DFT results

Formula	Symmetry	Case	Functional	Remark	Surface energy [J/m²]
NaCd4As3	R-3m	(11-20) surface, 11.1 Å film	r²SCAN+D3(BJ)	-	0.70
(100) Ni5 Ta1 surface	C2/m	film thickness 15.2 Å	r2SCAN meta-GGA	-	2.61
(110) Al5 Co1 Ni2 Ru2 surface	P4mm	film thickness 8.3 Å	rev-vdW-DF2	doubtful: it includes the strain energy of another functional's geometry	2.18
(100) Ca2 Cu1 O3 surface	Immm	film thickness 6.5 Å	HSEsol	doubtful: it includes the strain energy of another functional's geometry	1.44